In2Ga2Al3N7 (space group Cm, #8), neutral antisite gallium on the aluminum sublattice (site 1 of 3), 28-atom cell, from the pure elements
functional: LAK
remark: doubtful: it includes the strain energy of another functional's geometry
formation energy: 1.9 eV

Pb3Sn2S4Se (space group Imm2), neutral Pb interstitial, 30-atom cell, from the pure elements
functional: HSE06
formation energy: 1.8 eV

SrLaSi4 (space group I-4m2), neutral Sr interstitial, 30-atom cell, from the pure elements
functional: MACE-MPA-0 (machine-learned potential)
formation energy: 4.5 eV

Sr2Rh3AgSb4 (space group P-4m2, #115), neutral strontium monovacancy, 30-atom cell, from the pure elements
functional: HSE06
remark: doubtful: it includes the strain energy of another functional's geometry
formation energy: 3.9 eV

Ca2AuCuP2 (space group P-6m2, #187), neutral antisite gold on the calcium sublattice, 24-atom cell, from the pure elements
functional: LDA
remark: doubtful: it includes the strain energy of another functional's geometry
formation energy: 3.8 eV

HfZrSbAs (space group P-6m2, #187), neutral arsenic monovacancy, 32-atom cell, from the pure elements
functional: PET-MAD-S 1.6 (machine-learned potential)
formation energy: 4.2 eV

RuGaF6 (space group R-3, #148), neutral ruthenium monovacancy, 32-atom cell, from the pure elements
functional: r2SCAN
remark: doubtful
formation energy: 3.8 eV

FePd3 (space group I4/mmm, #139), neutral palladium monovacancy (site 3 of 3), 32-atom cell, Pd-rich
functional: MACE-MPA-0 (machine-learned potential)
formation energy: 1.3 eV

Ga3Al2N2P3 (space group Cm, #8), neutral gallium monovacancy (site 2 of 3), 30-atom cell, from the pure elements
functional: HSE06
remark: doubtful: it includes the strain energy of another functional's geometry
formation energy: 5.2 eV

TaNbO5 (space group P2/m, #10), neutral niobium self-interstitial, 28-atom cell, from the pure elements
functional: PBEsol
remark: doubtful
formation energy: 0.5 eV

BaPd2Al (space group R-3m, #166), neutral antisite palladium on the aluminum sublattice, 52-atom cell, from the pure elements
functional: PET-OMat-S (machine-learned potential)
formation energy: 0.9 eV

ZrTi7C4 (space group Pm, #6), neutral carbon monovacancy (site 2 of 3), 36-atom cell, from the pure elements
functional: LDA
remark: doubtful: it includes the strain energy of another functional's geometry
formation energy: 3.1 eV